{"formula": "antimony trisulfide (Sb2S3)", "sg": "C2/m, no. 12", "case": "Mn replacing Sb, lattice site 4i, frac. coords [0.13, 0, 0.49]", "xc": "r2SCAN+rVV10 with HSE06 band edges", "remark": "further charges may be stable", "emission linewidth at 300 K for electron capture by the 0 charge state [eV]": 0.41}
{"formula": "W2O3(PO4)2", "sg": "Pnma", "case": "interstitial Li", "xc": "r2SCAN with HSE06 band edges", "remark": "further charges may be stable", "photoluminescence linewidth at 300 K for recombination of a valence-band hole with the defect in charge state 0 [eV]": 0.65}
{"formula": "PbFCl-type yttrium fluorosulfide", "case": "Mg replacing Y", "xc": "r2SCAN with HSE06 band edges", "remark": "further charges may be stable", "emission linewidth at 300 K for electron capture by the 0 charge state [eV]": 0.47}
{"formula": "AgGaSiS4", "sg": "I-4, no. 82", "case": "P replacing Si", "xc": "r2SCAN with HSE06 band edges", "remark": "further charges may be stable", "photoluminescence linewidth at 300 K for recombination of a valence-band hole with the defect in charge state -1 [eV]": 0.47}
{"formula": "CdPtGeO5", "sg": "C2/c, no. 15", "case": "F replacing O, Wyckoff position 4e at (0, 0.09, 0.25)", "xc": "r2SCAN with HSE06 band edges", "photoluminescence linewidth at 300 K for recombination of a valence-band hole with the defect in charge state 0 [eV]": 0.49}
{"formula": "Ca2PdO4", "sg": "Pbam, no. 55", "case": "Cl replacing O, on the 4g position, fractional coordinates 0.21, 0.05, 0", "xc": "r2SCAN with HSE06 band edges", "photoluminescence linewidth at 300 K for recombination of a valence-band hole with the defect in charge state 0 [eV]": 0.49}
{"formula": "Bi6MgO8(SO4)2", "sg": "C2, no. 5", "case": "Sn replacing Bi, 4c site (0.15, 0.51, 0.65)", "xc": "r2SCAN with HSE06 band edges", "emission linewidth at 300 K for electron capture by the 0 charge state [eV]": 0.67}
{"formula": "FeSi4P4", "sg": "P1, no. 1", "case": "vacant P site, Wyckoff position 1a (0.76, 0.64, 0.56)", "xc": "r2SCAN with HSE06 band edges", "remark": "further charges may be stable", "photoluminescence linewidth at 300 K for recombination of a valence-band hole with the defect in charge state 0 [eV]": 0.26}